Formula & Symmetry & Case & Method & Remark & Result \\
\hline
ZrHfO₄ & Pc, #7 & Y–N complex (YHf–NO), alloy with ordered site occupancies, energetically preferred defect structure taken separately for each charge & r2SCAN meta-GGA & the supercell may bias an open shell's anisotropy; not checked against measurements & biaxial strain coefficient of the formation energy ((001) plane, tensile strain positive) in charge state +3, Fermi energy at the valence-band maximum -272 meV/%; rate of change of formation energy with axial tensile strain, stress applied along [100] only, charge +3, electron chemical potential at the valence band maximum -129 meV/% \\
C-type Y₂O₃ & - & Zr–Ge complex (ZrY–GeY), lowest-energy configuration for each charge state & HSE06 hybrid DFT & the supercell may bias an open shell's anisotropy; not checked against measurements & lowest (most negative or least positive) strain derivative of the formation energy among defect orientations, (001) biaxial tension, charge state -1, Fermi level at the valence band maximum -74 meV/%; (dE_f/dε_∥)_max over orientations, (001) biaxial strain, tension positive, q = -1, EF = E_VBM 43 meV/%; strain derivative of the defect formation energy for uniaxial stress along [110] (tensile strain positive), charge state -1, EF at the VBM, minimum over defect orientations -53 meV/%; upper limit over orientations of the formation energy vs. tensile strain slope, uniaxial stress along [110], charge -1, Fermi energy at the valence band edge 60 meV/% \\
monoclinic HfO₂ & P2₁/c, #14 & W–S complex (WHf–SO), lowest-energy configuration for each charge state & r2SCAN meta-GGA & the supercell may bias an open shell's anisotropy; not checked against measurements & rate of change of formation energy with (001) in-plane biaxial tensile strain at charge 0 -235 meV/%; strain coefficient of the formation energy for uniaxial stress along [100], tension positive, charge state q = 0 -14 meV/% \\
α-quartz SiO2 & P3221 & Ge on Si's site next to S on O's site, in its lowest form at each charge & r2SCAN meta-GGA & the supercell may bias an open shell's anisotropy; not checked against measurements & biaxial strain coefficient of the formation energy ((001) plane, tensile strain positive) in charge state +1, Fermi energy at the valence-band maximum -59 meV/%; strain derivative of the defect formation energy for uniaxial stress along [100] (tensile strain positive), charge state +1, EF at the VBM, minimum over defect orientations -58 meV/%; upper limit over orientations of the formation energy vs. tensile strain slope, uniaxial stress along [100], charge +1, Fermi energy at the valence band edge -8 meV/% \\
rhombohedral perovskite AlLaO₃ & - & vacancy–Si complex (VO–SiAl), lowest-energy configuration for each charge state & r2SCAN meta-GGA & rough, as the host's stress is far from linear; the pair may not be bound; the supercell may bias an open shell's anisotropy; not checked against measurements & biaxial strain coefficient of the formation energy ((001) plane, tensile strain positive) in charge state +2, Fermi energy at the valence-band maximum 81 meV/%; strain derivative of the defect formation energy for uniaxial stress along [100] (tensile strain positive), charge state +2, EF at the VBM, minimum over defect orientations -5 meV/%; upper limit over orientations of the formation energy vs. tensile strain slope, uniaxial stress along [100], charge +2, Fermi energy at the valence band edge 30 meV/% \\
monoclinic Ga₂O₃ & - & Hf–Be complex (HfGa–BeGa), lowest-energy configuration for each charge state & r2SCAN meta-GGA & the supercell may bias an open shell's anisotropy; not checked against measurements & biaxial strain coefficient of the formation energy ((001) plane, tensile strain positive) in charge state +1, Fermi energy at the valence-band maximum 4 meV/%; rate of change of formation energy with axial tensile strain, stress applied along [100] only, charge +1, electron chemical potential at the valence band maximum 3 meV/% \\
bixbyite In₂O₃ & - & Mo–Al complex (MoIn–AlIn), lowest-energy configuration for each charge state & HSE06 hybrid DFT & the supercell may bias an open shell's anisotropy; not checked against measurements & lowest (most negative or least positive) strain derivative of the formation energy among defect orientations, (001) biaxial tension, charge state +2, Fermi level at the valence band maximum 89 meV/%; (dE_f/dε_∥)_max over orientations, (001) biaxial strain, tension positive, q = +2, EF = E_VBM 159 meV/%; strain derivative of the defect formation energy for uniaxial stress along [110] (tensile strain positive), charge state +2, EF at the VBM, minimum over defect orientations 17 meV/%; upper limit over orientations of the formation energy vs. tensile strain slope, uniaxial stress along [110], charge +2, Fermi energy at the valence band edge 86 meV/% \\
α-Al₂O₃ & - & Y–Y complex (YAl–YAl), lowest-energy configuration for each charge state & DD-r2SCAN & the supercell may bias an open shell's anisotropy; not checked against measurements & biaxial strain coefficient of the formation energy ((001) plane, tensile strain positive) in charge state +1, Fermi energy at the valence-band maximum -839 meV/%; strain derivative of the defect formation energy for uniaxial stress along [100] (tensile strain positive), charge state +1, EF at the VBM, minimum over defect orientations -329 meV/%; upper limit over orientations of the formation energy vs. tensile strain slope, uniaxial stress along [100], charge +1, Fermi energy at the valence band edge -275 meV/% \\
zircon-type ZrSiO₄ & - & Y–F complex (YZr–FO), lowest-energy configuration for each charge state & HSE06 hybrid DFT & the supercell may bias an open shell's anisotropy; not checked against measurements & biaxial strain coefficient of the formation energy ((001) plane, tensile strain positive) in charge state +1, Fermi energy at the valence-band maximum -148 meV/%; strain derivative of the defect formation energy for uniaxial stress along [100] (tensile strain positive), charge state +1, EF at the VBM, minimum over defect orientations -93 meV/%; upper limit over orientations of the formation energy vs. tensile strain slope, uniaxial stress along [100], charge +1, Fermi energy at the valence band edge -49 meV/% \\
Si2N2O & Cmc21 & B on Si's site next to P on Si's site, in its lowest form at each charge & HSE06 hybrid DFT & the supercell may bias an open shell's anisotropy; not checked against measurements & biaxial strain coefficient of the formation energy ((001) plane, tensile strain positive) in charge state +1, Fermi energy at the valence-band maximum 285 meV/%; rate of change of formation energy with axial tensile strain, stress applied along [100] only, charge +1, electron chemical potential at the valence band maximum 126 meV/% \\
CaF2 & Fm-3m & vacancy of F next to a vacancy of F, in its lowest form at each charge & DD-r2SCAN & the supercell may bias an open shell's anisotropy; not checked against measurements & lowest (most negative or least positive) strain derivative of the formation energy among defect orientations, (001) biaxial tension, charge state -1, Fermi level at the valence band maximum -88 meV/%; (dE_f/dε_∥)_max over orientations, (001) biaxial strain, tension positive, q = -1, EF = E_VBM -74 meV/%; strain derivative of the defect formation energy for uniaxial stress along [110] (tensile strain positive), charge state -1, EF at the VBM, minimum over defect orientations -36 meV/%; upper limit over orientations of the formation energy vs. tensile strain slope, uniaxial stress along [110], charge -1, Fermi energy at the valence band edge -13 meV/% \\
HfSiO₄ & I4₁/amd, #141 & vacancy–Y complex (VO–YHf), lowest-energy configuration for each charge state & DD-r2SCAN & the pair may not be bound; the supercell may bias an open shell's anisotropy; not checked against measurements & biaxial strain coefficient of the formation energy ((001) plane, tensile strain positive) in charge state -2, Fermi energy at the valence-band maximum -84 meV/%; strain derivative of the defect formation energy for uniaxial stress along [100] (tensile strain positive), charge state -2, EF at the VBM, minimum over defect orientations -80 meV/%; upper limit over orientations of the formation energy vs. tensile strain slope, uniaxial stress along [100], charge -2, Fermi energy at the valence band edge 1 meV/% \\